Simulation summary

Task: estimate the r2SCAN+rVV10 result for a-Ge–Se (13 at.% Ge and 87 at.% Se) (remark: a learned potential made the glass; its conductivities tend to be high).
Answer: Cahill-Pohl lower limit to the thermal conductivity at 300 K 0.23 W/m-K, high-temperature limit of the Cahill-Pohl minimum thermal conductivity 0.23 W/m-K, longitudinal acoustic velocity 1.97 km s⁻¹ and transverse sound velocity v_t 1.05 km s⁻¹

Q: What does HSE06 give for a-SiSrLaMgOx (Si:Sr:La:Mg = 49:30:11:10) (remark: a learned potential made the glass)?
A: The calculated band gap including tail states is 5.474 eV.

Q: What does HSE06 give for a nitrogen interstitial defect (N_i) in a-GeO (atomic ratio Ge:O = 33.3:66.7) (average over sites) (remark: this method failed its lab check; a learned potential made the glass; often metastable)?
A: The (-/2-) double acceptor level above the valence band is 5.45 eV and the (-/2-) double acceptor level below the conduction band is -0.22 eV.

Q: What does r2SCAN+rVV10 give for amorphous tin gallium oxide (Ga/(Sn+Ga) = 0.2) (remark: a learned potential made the glass)?
A: The ⟨Z*⟩ of Ga is 3.15 e, the ⟨Z*⟩ of O is -2.07 e and the ⟨Z*⟩ of Sn is 4.13 e.

Task: estimate the r2SCAN+rVV10 result for a-Sn-In-Ga-O (cation ratio Sn:In:Ga = 65:25:10) (remark: a learned potential made the glass).
Answer: electronic dielectric constant ε_el 4.36 and relative permittivity ε_r (static) 15.5

Q: What does r2SCAN+rVV10 give for a-Ge–Se–S (33 at.% Ge, 30 at.% Se and 37 at.% S) (remark: a learned potential made the glass)?
A: The electronic dielectric constant ε_el is 5.01 and the relative permittivity ε_r (static) is 7.03.

Task: estimate the r2SCAN+rVV10 result for a-HfAlSiOx (Hf:Al:Si = 46:38:16) (remark: a learned potential made the glass).
Answer: specific heat capacity in the harmonic approximation at 500 K 0.475 kJ/(kg K) and specific heat capacity in the harmonic approximation at 600 K 0.497 kJ/(kg K)

Task: estimate the r2SCAN result for amorphous W75Zr25 (remark: a learned potential made the glass; some cells are partly ordered; not converged).
Answer: thermoelectric power at 300 K 1.6 μV K⁻¹

Q: What does r2SCAN+rVV10 give for a-InSnZrOx (In:Sn:Zr = 66:23:11) (remark: a learned potential made the glass)?
A: The ⟨Z*⟩ of In is 3.31 e, the ⟨Z*⟩ of O is -2.20 e, the ⟨Z*⟩ of Sn is 4.06 e and the ⟨Z*⟩ of Zr is 5.05 e.

Task: estimate the r2SCAN+rVV10 result for a-HfSiAlOx (Hf:Si:Al = 67:27:6) (remark: a learned potential made the glass).
Answer: specific heat capacity in the harmonic approximation at 100 K 0.131 kJ/(kg K), specific heat capacity in the harmonic approximation at 150 K 0.197 kJ/(kg K), specific heat capacity in the harmonic approximation at 200 K 0.251 kJ/(kg K), specific heat capacity in the harmonic approximation at 250 K 0.293 kJ/(kg K), specific heat capacity in the harmonic approximation at 300 K 0.325 kJ/(kg K) and specific heat capacity in the harmonic approximation at 400 K 0.370 kJ/(kg K)

Task: estimate the r2SCAN+rVV10 result for a-Si-Sr-O-N (cation ratio Si:Sr = 93:7, N/(N+O) = 0.67) (remark: a learned potential made the glass; this method failed its lab check; its conductivities tend to be low).
Answer: thermal conductivity at 600 K from Allen-Feldman theory 1.45 W/m-K

Q: What does r2SCAN+rVV10 give for a-HfYOx (Hf:Y = 73:27) (remark: a learned potential made the glass)?
A: The specific heat capacity in the harmonic approximation at 500 K is 0.350 kJ/(kg K) and the specific heat capacity in the harmonic approximation at 600 K is 0.360 kJ/(kg K).